First-principles data

A (11-20) slab of SrRuNiO6 in P312 (5.0 Å thin film) was studied in PBEsol, where its CBM depth below vacuum equals 5.80 eV. Within PBEsol, a neutral Se vacancy (next to 2 Sb and 1 Sc) in a sheet of ScSbSe2Te (30-atom cell) (remark: doubtful) is found to have a CBM depth below vacuum of 4.15 eV. A (010) slab of Hg2Zn3Se4Te in R3m (8.4 Å thin film) was studied in MS-B86bl, where its CBM depth below vacuum equals 4.15 eV. A sheet of ordered Sr0.5Ca0.5I2 in P2/m (1 layer thick) was studied in HISS+SOC, where its CBM depth below vacuum equals 2.35 eV. The (100) surface of Zr2N2O in C2/m (15.6 Å film) was studied in PBEsol, where its CBM depth below vacuum equals 2.76 eV. Within HSE06, the (100) surface of RhNbO4 in I41md (10.1 Å film) is found to have a CBM depth below vacuum of 6.04 eV. Within HSE06@PBE, a (11-20) slab of ordered CdS0.5Se0.5 in P3m1 (6.3 Å thin film) is found to have a CBM depth below vacuum of 3.86 eV. Within vdW-DF2, a (010) slab of Cd3Zn2S3Te2 in Cm (6.3 Å thin film) is found to have a CBM depth below vacuum of 4.40 eV. Within HSE06, a (111) slab of Ca2RuH6 in Fm-3m (16.4 Å thin film) is found to have a CBM depth below vacuum of 0.90 eV. Within r²SCAN, a (11-20) slab of rhombohedral KO3I (12.3 Å thin film) is found to have a CBM depth below vacuum of 2.74 eV. The (11-20) surface of SrCa2N2 in P-3m1 (9.8 Å film) was studied in r2SCAN+rVV10, where its CBM depth below vacuum equals 2.05 eV. Within r²SCAN, a sheet of HfPt2Se3Te3 in Cm (2 layers) is found to have a CBM depth below vacuum of 4.58 eV. Within TASK, a sheet of C2N2H5Cl in Cmc2_1 (3L) (remark: doubtful) is found to have a CBM depth below vacuum of 3.43 eV. Within r²SCAN, the (100) surface of VAlO3 in P21/m (19.6 Å film) (remark: not the ground state) is found to have a CBM depth below vacuum of 4.13 eV. Within r²SCAN, a (010) slab of double perovskite In2MnNiO6 (8.0 Å thin film) is found to have a CBM depth below vacuum of 5.00 eV. A (010) slab of Ga2AlPAs2 in Imm2 (5.9 Å thin film) was studied in HSE06@PBE, where its CBM depth below vacuum equals 4.70 eV. Within vdW-DF3-opt1, Y at the Sc position (Y_Sc) in a sheet of ScI3 (1 out of 8) is found to have a CBM depth below vacuum of 4.23 eV. A (110) slab of LiC2HO2 in P-1 (8.9 Å thin film) was studied in PBEsol, where its CBM depth below vacuum equals 3.71 eV. Within r²SCAN, Ga at the B position (Ga_B) in a sheet of BSe (1 out of 32) is found to have a CBM depth below vacuum of 2.74 eV. A (100) slab of K4H3F in I4/mmm (11.0 Å thin film) was studied in HSE06, where its CBM depth below vacuum equals 0.64 eV. Within r²SCAN, a (110) slab of InMnI3 in C2/m (8.5 Å thin film) (remark: not the ground state) is found to have a CBM depth below vacuum of 4.01 eV. A sheet of ZrS2 in R-3m (4L) was studied in rVV10, where its CBM depth below vacuum equals 5.62 eV. Within r²SCAN, a (100) slab of Ga3NPAs in Imm2 (3.7 Å thin film) is found to have a CBM depth below vacuum of 4.12 eV. The (010) surface of Ga6P2As3Sb in Cm (17.9 Å film) was studied in mBEEF, where its CBM depth below vacuum equals 3.95 eV.